Simulation summary

We ran GGA-PBEsol on NpI3 (neptunium(III) iodide) in P6_3/m, no. 176 (remark: not the ground state; doubtful: the gap is so narrow that the bands may be crossed or inverted) and found that its computed band gap is 0.1 eV.
We ran mBEEF on Ti2HfVN4 in R3m, no. 160 (+3% biaxial strain in the (0001) plane) and found that its computed band gap is 0.0 eV.
When ordered YHf0.5Zr0.5Zn6 in P-6m2, no. 187 is calculated with GGA-PBEsol, the computed band gap is 0.0 eV.
When Lu2Co3NiSi4 in Ibam, no. 72 (Ibam order with 50% unlike pairs) is calculated with HSE06 hybrid DFT, the computed band gap is 0.0 eV.
We ran GGA-PBEsol on CrRu2 in C2/m, no. 12 (+2.4% biaxial strain in the (001) plane, other dimensions held) and found that its computed band gap is 0.0 eV.
We ran r2SCAN meta-GGA on NaLiVF6 in P312, no. 149 and found that its computed band gap is 0.0 eV.
We ran GGA-PBEsol on Zr2VN3 in Immm, no. 71 (-0.5% uniaxial strain along [100]) and found that its computed band gap is 0.0 eV.
We ran SOGGA on NaFeO3 in R-3, no. 148 and found that its computed band gap is 0.7 eV.
When Cs3Cu2Cl3IBr in I-4m2, no. 119 is calculated with r2SCAN meta-GGA, the computed band gap is 1.1 eV.
When Zr2CoPtCu2Sn2 in P-4m2, no. 115 is calculated with HSE06 hybrid DFT, the computed band gap is 0.0 eV.
We ran HSE06 hybrid DFT on ordered La2Ru2Al0.5Ga0.5 in C2, no. 5 (-1.2% biaxial strain in the (100) plane) and found that its computed band gap is 0.0 eV.
We ran OFR2 on Cs2ReF6 (cesium hexafluororhenate(IV)) in P-3m1, no. 164 (-1.5% biaxial strain in the (0001) plane) and found that its computed band gap is 1.9 eV.
When Ba2HfOS3 in Immm, no. 71 (+1% biaxial strain in the (001) plane) is calculated with DFT-LDA, the computed band gap is 1.5 eV.
We ran PBEsol+D3 on Cu2HgSiSe2Te2 in Fmm2, no. 42 and found that its computed band gap is 0.0 eV.
We ran DD-RSH-CAM on C4H12I6O4Ta2 in P-1, no. 2 and found that its computed band gap is 3.4 eV.
When Co4PdCu in P-6, no. 174 (+1.6% uniaxial strain along [11-20]) is calculated with PBEsol+DMFT, the computed band gap is 0.0 eV.
We ran MN15-L on L12 Fe3Ga (-0.75% uniaxial strain along [111]) and found that its computed band gap is 0.0 eV.
We ran r2SCAN meta-GGA on AuBr3 (auric bromide) in R-3m, no. 166 and found that its computed band gap is 0.0 eV.
When C3H12AlN in R3m, no. 160 (on the lattice of C3H12GaN) is calculated with PBEsol+D3(BJ), the computed band gap is 5.2 eV.
We ran HSE06 hybrid DFT on NaAlSe2 in I-42d, no. 122 (+1.6% uniaxial strain along [110]) and found that its computed band gap is 3.7 eV.
When Sr2RhZnN in P4/mmm, no. 123 is calculated with r2SCAN meta-GGA, the computed band gap is 0.0 eV.
When NbSe2 (niobium(IV) selenide) in P6_3/mmc, no. 194 (-3% biaxial strain in the (0001) plane, other dimensions held) is calculated with rev-vdW-DF2, the computed band gap is 0.0 eV. Measurements on unstrained NbSe2 (trigonal prismatic polymorph) find a band gap of 0 eV (a metal, no gap).
When wurtzite cuprous hydride (+1.2% biaxial strain in the (0001) plane) is calculated with WC, the computed band gap is 0.6 eV.
We ran rMS-RPBEl on 1T-tantalum disulphide (-2.25% uniaxial strain along [11-20], other dimensions held) and found that its computed band gap is 0.0 eV.
When SrCdCr2O8 in I-4m2 is calculated with CAM-B3LYP+SOC, the computed band gap is 7.0 eV.
When TaVIr2 in I4mm, no. 107 is calculated with r2SCAN+rVV10, the computed band gap is 0.0 eV.
When ordered PbHgSe0.5Te1.5 in P-4m2, no. 115 is calculated with MS1, the computed band gap is 0.5 eV.
When SrCr2O5 in P2_1/m, no. 11 is calculated with HSE06 hybrid DFT, the computed band gap is 2.7 eV.
When Ru (elemental ruthenium) (-1.5% uniaxial strain along [11-20]) is calculated with HSE06 hybrid DFT, the computed band gap is 0.0 eV. When unstrained Ru (hexagonal, P63/mmc) is measured, the band gap is 0 eV (a metal, no gap).
When Fe4PtPd in F-43m, no. 216 (+2% uniaxial strain along [001], other dimensions held) is calculated with GGA-PBEsol, the computed band gap is 0.0 eV.
We ran HSE06 hybrid DFT on Cr3W6Re2 in C2/m and found that its computed band gap is 0.0 eV.
We ran rSCAN on RuCu3Al8 in C222, no. 21 and found that its computed band gap is 0.0 eV.